DFT results

HSE06 gives Hf5Zr2N2(010) (C2/m, #12) (4.4 Å film) a work function Φ of 3.37 eV. PBEsol predicts that Mg4ZnSn3(110) (P4/mmm, #123) (6.8 Å film) has a work function Φ of 3.96 eV. LDA predicts that Y3Sc2(001) (C2/c, #15) (12.4 Å film) has a work function Φ of 3.27 eV. BEEF-vdW predicts that ScRu3Sn2(10-10) (P-3m1, #164) (3.9 Å film) has a work function Φ of 3.36 eV.